With r2SCAN+rVV10 shifted to the HSE06 gap, we obtain for C$_{14}$H$_{20}$BN in P2$_1$/m, monoclinic a static refractive index n(0) of 1.73, an ε$_∞$ of 3.01, a n(589 nm) of 1.77, a long-wavelength refractive-index anisotropy of 0.194, a birefringence at 589 nm of 0.232 and an Abbe number of 26.
With r2SCAN shifted to the HSE06 gap, we obtain for the rubidium holmium copper sulfide RbHo$_2$Cu$_3$S$_5$ in Cmcm, orthorhombic a static refractive index n(0) of 2.56, an ε$_∞$ of 6.58, a n(589 nm) of 2.79, a long-wavelength refractive-index anisotropy of 0.090, a birefringence at 589 nm of 0.132 and a direct absorption onset at α = 1 μm⁻¹ of 2.78 eV.